Calculated properties

We ran PET-OMAD-S (machine-learned potential) on orthorhombic ordered Ba0.25Sr0.75O2 [#69] (-2% uniaxial strain parallel to [001]) and found that its cell volume per atom is 15.4 Å³/atom.